First-principles data

bare p(2x2) Si(100) slab with buckled Si–Si dimers, band of the symmetric C-H stretch of CH3 bonded to C (4 modes per cell) at the reacting site after the step Hf(NEtMe)4 → Hf(NEtMe)3* + NEtMe*, computational cell 1.2 nm² in area by r2SCAN+rVV10 (remark: not checked against measurements; this method's intensities are noisy on Si and Ge, and weak ones by twofold or more; the product may have lower forms) → IR band intensity per simulation cell (electric field along the surface normal) 23 km/mol
4H-SiC(0001) surface with each topmost Si atom terminated by one H, band of the bend of SiH bonded to three C (10 modes per cell) at the reacting site before the step Si-H* + HfCl4 → Si-HfCl3* + HCl, computational cell 1.0 nm² in area by DFT (PBEsol) (remark: not checked against measurements; rough, from few k-points) → infrared band strength per cell, summed over the two in-plane axes 3300 km/mol
amorphous SiO2 surface with 4.1 OH groups per nm², band of the Hf-Cl stretch of Cl bonded to Hf (mixed with the torsion of OH bonded to Si; one mode per cell) at the reacting site after the step O-H* + HfCl4 → O-HfCl3* + HCl, computational cell 1.5 nm² in area by DFT (PBEsol) (remark: not checked against measurements; one small patch, and a learned potential made the glass; the product may have lower forms; rough, from few k-points) → infrared band strength per cell, summed over the two in-plane axes 59 km/mol
amorphous HfO2 surface with 6.7 OH groups per nm², band of the bend of OH bonded to two Hf (the 3rd highest in wavenumber of 5 such; 3 modes per cell), computational cell 1.2 nm² in area by r2SCAN+rVV10 (remark: not checked against measurements; one small patch, and a learned potential made the glass) → IR band intensity per simulation cell (electric field along the surface normal) 24 km/mol
hydroxylated α-Al2O3(0001) with a bridging OH density of 15.3 nm⁻², band of the O-H stretch of weakly hydrogen-bonded OH bonded to two Al (3 modes per cell) at the reacting site after the step O-H* + MoCl5 → O-MoCl4* + HCl, computational cell 1.4 nm² in area by r2SCAN+rVV10 (remark: not checked against measurements; the product may have lower forms) → IR band intensity per simulation cell (electric field along the surface normal) 270 km/mol
(0001) face of beta-Si3N4 carrying 6.0 NH2 sites and 6.0 NH sites per nm², band of the torsion of CH3 bonded to N (mixed with the torsion of CH3 bonded to C; 2 modes per cell) at the reacting site after the step N-H* + Hf(NEtMe)4 → N-Hf(NEtMe)3* + HNEtMe, computational cell 1.5 nm² in area by r2SCAN+rVV10 (remark: not checked against measurements; the product may have lower forms; less sure, as it couples to atoms that were held) → IR band intensity per simulation cell (electric field along the surface normal) 6.0 km/mol
(0001) surface of GaN with three quarters of the outermost gallium atoms bonded to NH2 and the remainder to NH3, band of the wag of NH2 bonded to Ga (mixed with the torsion of NH3 bonded to Ga; torsion of NH2 bonded to Ga; the 3rd highest in wavenumber of 3 such; 2 modes per cell), computational cell 1.0 nm² in area by DFT (PBEsol) (remark: not checked against measurements; the slab has an unscreened polarization field; rough, from few k-points) → infrared band strength per cell, summed over the two in-plane axes 350 km/mol
AlN(10-10), with one NH2 on each top Al and one H on each top N, band of the N-H stretch of hydrogen-bonded NH2 bonded to Al (one mode per cell) at the reacting site after the step N-H* + SiMe3(NMe2) → N-SiMe3* + HNMe2, 0.9 nm² cell by r2SCAN+rVV10 (remark: not checked against measurements; the product may have lower forms) → IR band intensity per simulation cell (electric field along the surface normal) 1.0 km/mol
bare Ru(0001), band of the B-F stretch of F bonded to B and Ru (one mode per cell) at the reacting site before the step F* + BF2* → BF3 (earlier: BF3 dissociates at its bond to F), 1.0 nm² cell by DFT (PBEsol) (remark: not checked against measurements) → IR band intensity per simulation cell (electric field along the surface normal) 37 km/mol
2×1-reconstructed (100) face of germanium with each row consisting of identically oriented OH–Ge–Ge–H dimers, band of the rock of CH3 bonded to N (the 2nd highest in wavenumber of 3 such; 3 modes per cell) at the reacting site after the step O-H* + Hf(NMe2)4 → O-Hf(NMe2)3* + HNMe2, computational cell 1.3 nm² in area by DFT (PBEsol) (remark: not checked against measurements; the product may have lower forms; rough, from few k-points) → infrared band strength per cell, summed over the two in-plane axes 37 km/mol
fluorinated wurtzite ZnO(10-10), with 11.9 F per nm², band of the Zn-F stretch of F bonded to two Zn (mixed with the antisymmetric Zn-F stretch of F bonded to two Zn; antisymmetric Zn-F stretch of F bonded to three Zn; one mode per cell), computational cell 1.3 nm² in area by r2SCAN+rVV10 (remark: not checked against measurements) → IR band intensity per simulation cell (electric field along the surface normal) 0.0 km/mol
hydroxylated (010) face of β-phase Ga2O3 with singly coordinated OH at 5.8 nm⁻² and bridging OH at 5.8 nm⁻², band of the O-H stretch of hydrogen-bonded OH bonded to two Ga (the highest in wavenumber of 4 such; 2 modes per cell), computational cell 1.4 nm² in area by r2SCAN+rVV10 (remark: not checked against measurements; noisy force constants) → IR band intensity per simulation cell (electric field along the surface normal) 61 km/mol